- amorphous oxide with a metal composition of In:Ga:Zn = 3:1:2, O atom (bonded to 1 Ga and 2 Zn; 3.64 Å from the defect) at interstitial H (charge -1; as a hydroxyl; nearest metals Ga at 2.6 Å, In at 2.7 Å, In at 2.7 Å, Zn at 2.8 Å and Zn at 2.8 Å): HSE06 on r²SCAN geometries (remark: such values missed their lab check; a learned potential made the glass; metals trap two of the electrons, and in HSE06 such forms are almost never as stable as charge +1; includes a lasting rearrangement of the glass) quadrupole coupling C_Q of ¹⁷O 5.01 MHz
- amorphous In-Ga-Zn oxide (In:Ga:Zn = 3:2:1), O atom (bonded to 1 In and 2 Ga; 3.11 Å from the defect) at interstitial H (charge -1; as H on metal; nearest metals Ga at 1.7 Å, Ga at 1.9 Å, Ga at 2.8 Å, Ga at 2.9 Å and In at 3.3 Å): HSE06 on r²SCAN geometries (remark: such values missed their lab check; a learned potential made the glass; usually not the lowest form at this charge) quadrupole coupling C_Q of ¹⁷O 5.79 MHz
- amorphous oxide with a metal composition of In:Ga:Zn = 2:1:2, O atom (bonded to 1 In and 3 Zn at 1.93 to 2.23 Å), no defects, quench #7: r²SCAN with semicore states (remark: such values missed their lab check; a learned potential made the glass) quadrupole coupling C_Q of ¹⁷O -1.69 MHz
- amorphous In-Ga-Zn oxide (In:Ga:Zn = 4:1:1), O atom (bonded to 3 In and 1 Ga; 3.12 Å from the defect) at an O vacancy (charge +2; the missing O was bonded to 3 In; nearest metals In at 2.3 Å, In at 2.5 Å, In at 2.8 Å, In at 3.0 Å and In at 3.1 Å): r2SCAN (remark: such values missed their lab check; a learned potential made the glass) quadrupole coupling C_Q of ¹⁷O -2.15 MHz, field-gradient asymmetry η 0.85
- amorphous InZnO_x (In/Zn = 5/1), O atom (bonded to 4 In; 2.88 Å from the defect) at an O vacancy holding two H (charge +2; as one H on metal and a hydroxyl; the missing O was bonded to 3 In; nearest metals In at 1.9 Å, In at 2.2 Å, In at 2.7 Å, In at 3.1 Å and In at 3.3 Å): HSE06 on r²SCAN geometries (remark: such values missed their lab check; a learned potential made the glass; the sign means little, as η is near 1) quadrupole coupling C_Q of ¹⁷O 2.48 MHz
- amorphous form of In2O3, O atom (bonded to 3 In; 3.12 Å from the defect) at interstitial H (charge +1; as a hydroxyl; nearest metals In at 2.5 Å, In at 2.6 Å, In at 2.6 Å, In at 3.0 Å and In at 3.4 Å): r2SCAN (remark: such values missed their lab check; a learned potential made the glass) quadrupole coupling C_Q of ¹⁷O -5.27 MHz, field-gradient asymmetry η 0.59
- a-InGaZnO4 at a low density of 4.75 g/cm³, O atom (bonded to 2 In and 2 Zn; 3.98 Å from the defect) at two interstitial H from a split H2 (charge 0; as one H on metal and a hydroxyl; the metals nearest to either H are In at 1.7 Å, Zn at 2.4 Å, Zn at 2.4 Å, In at 2.8 Å and Zn at 3.4 Å): r2SCAN (remark: such values missed their lab check; a learned potential made the glass; the structure isn't a minimum in HSE06) quadrupole coupling C_Q of ¹⁷O -1.57 MHz, field-gradient asymmetry η 0.69
- amorphous GaZnO_x (Ga/Zn = 2/1), O atom (bonded to 2 Ga and 1 Zn; 3.08 Å from the defect) at interstitial H (charge -1; as a hydroxyl; nearest metals Ga at 2.4 Å, Zn at 2.7 Å, Ga at 2.7 Å, Ga at 3.0 Å and Zn at 3.1 Å): r2SCAN (remark: such values missed their lab check; a learned potential made the glass; metals trap two of the electrons) quadrupole coupling C_Q of ¹⁷O 4.96 MHz, field-gradient asymmetry η 0.38
- amorphous oxide with a metal composition of In:Ga:Zn = 1:4:1, O atom (bonded to 1 In, 2 Ga and 1 Zn; 2.72 Å from the defect) at an O vacancy holding one H (charge +1; as H on metal; the missing O was bonded to 3 Ga and 1 Zn; nearest metals Ga at 1.8 Å, Ga at 2.0 Å, Ga at 2.4 Å, Zn at 2.6 Å and Ga at 3.6 Å): HSE06 on r²SCAN geometries (remark: such values missed their lab check; a learned potential made the glass) quadrupole coupling C_Q of ¹⁷O -2.09 MHz
- amorphous InGaO_x (In/Ga = 3/1), O atom (bonded to 3 In and 1 Ga; to 2 In and 1 Ga without the defect; 3.33 Å from the defect) at interstitial H (charge -1; as a hydroxyl; nearest metals In at 2.6 Å, In at 2.6 Å, In at 2.7 Å, In at 2.7 Å and In at 3.1 Å): r2SCAN (remark: such values missed their lab check; a learned potential made the glass; metals trap two of the electrons, and in HSE06 such forms are almost never as stable as charge +1; includes a lasting rearrangement of the glass) quadrupole coupling C_Q of ¹⁷O 2.26 MHz, field-gradient asymmetry η 0.63
- amorphous oxide with a metal composition of In:Ga:Zn = 3:1:1, O atom (bonded to 3 In; to 3 In and 1 Ga without the defect; 2.68 Å from the defect) at an O vacancy (charge +2; the missing O was bonded to 4 In; nearest metals In at 2.2 Å, In at 2.6 Å, In at 2.7 Å, In at 3.1 Å and In at 3.6 Å): HSE06 on r²SCAN geometries (remark: such values missed their lab check; a learned potential made the glass) quadrupole coupling C_Q of ¹⁷O 4.45 MHz
- amorphous InGaO_x (In/Ga = 1/5), O atom (of a hydroxyl; neighbours Ga at 1.87 Å (which has 4 O), In at 2.19 Å (5 O); H at 0.999 Å; 1.0 Å from the defect) at interstitial H (charge +1; as a hydroxyl; nearest metals Ga at 2.4 Å, In at 2.6 Å, Ga at 2.7 Å, Ga at 2.9 Å and Ga at 3.0 Å): r2SCAN (remark: such values missed their lab check; a learned potential made the glass) quadrupole coupling C_Q of ¹⁷O 6.37 MHz, field-gradient asymmetry η 0.49
- amorphous GaZnO_x (Ga/Zn = 5/1), O atom (bonded to 2 Ga and 1 Zn; 2.19 Å from the defect) at an O vacancy (charge 0; the missing O was bonded to 3 Ga and 1 Zn; nearest metals Ga at 1.4 Å, Ga at 1.8 Å, Zn at 2.6 Å, Ga at 2.8 Å and Ga at 3.5 Å): LAK on r²SCAN geometries (remark: such values missed their lab check; a learned potential made the glass; includes a lasting rearrangement of the glass) quadrupole coupling C_Q of ¹⁷O 5.16 MHz
- amorphous InGaO_x (In/Ga = 2/1), O atom (bonded to 2 In and 1 Ga; to 3 In and 1 Ga without the defect; 3.31 Å from the defect) at an O vacancy holding two H (charge +2; as one H on metal and a hydroxyl; the missing O was bonded to 1 In and 2 Ga; nearest metals Ga at 1.8 Å, Ga at 2.0 Å, In at 2.6 Å, In at 3.3 Å and In at 3.3 Å): LAK on r²SCAN geometries (remark: such values missed their lab check; a learned potential made the glass; includes a lasting rearrangement of the glass) quadrupole coupling C_Q of ¹⁷O -3.00 MHz
- amorphous In-Ga-Zn oxide (In:Ga:Zn = 2:3:1), O atom (bonded to 2 In and 1 Ga; 3.60 Å from the defect) at an O vacancy holding two H (charge 0; as two H on metals; the missing O was bonded to 2 In and 1 Ga; nearest metals Ga at 1.8 Å, In at 2.1 Å, In at 2.5 Å, Ga at 3.0 Å and Zn at 3.0 Å): r2SCAN (remark: such values missed their lab check; a learned potential made the glass) quadrupole coupling C_Q of ¹⁷O 5.15 MHz, field-gradient asymmetry η 0.21
- amorphous InGaO_x (In/Ga = 1/2), O atom (bonded to 2 In and 1 Ga; 3.23 Å from the defect) at an O vacancy (charge 0; the missing O was bonded to 2 In and 1 Ga; nearest metals In at 1.8 Å, Ga at 1.8 Å, In at 2.5 Å, Ga at 3.6 Å and Ga at 3.6 Å): LAK on r²SCAN geometries (remark: such values missed their lab check; a learned potential made the glass) quadrupole coupling C_Q of ¹⁷O 5.36 MHz